## GaCo10B3 (Fm-3m, #225), single silicon impurity atom
DFT (r2SCAN) results
solution energy of Si: -1.01 eV
ΔH_sol(Si) at saturation: -0.02 eV
volume change per Si solute atom: -3.1 Å^3

## CoFe (Fd-3m, #227), single silicon impurity atom
DFT (r2SCAN) results
solution energy of Si: -0.86 eV
ΔH_sol(Si) at saturation: 0.29 eV
volume change per Si solute atom: -1.2 Å^3

## Co3FeB4 (Pm, #6), single silicon impurity atom
DFT (r2SCAN) results
solution energy of Si: 1.00 eV
ΔH_sol(Si) at saturation: 1.52 eV
volume change per Si solute atom: 7.3 Å^3

## AlZr3C (Cmcm, #63), single silicon impurity atom
DFT (r2SCAN) results
solution energy of Si: -2.09 eV
ΔH_sol(Si) at saturation: 0.34 eV
volume change per Si solute atom: -4.5 Å^3

## Hf2Zr2N3 (C2/m), dilute Si solute
DFT (PBEsol) results
solution energy of Si: 1.34 eV
ΔH_sol(Si) at saturation: 3.43 eV
volume change per Si solute atom: 13.4 Å^3

## Ti4ZrN (C2/c, #15), single silicon impurity atom
DFT (r2SCAN) results
solution energy of Si: -1.32 eV
ΔH_sol(Si) at saturation: 1.15 eV
volume change per Si solute atom: -11.0 Å^3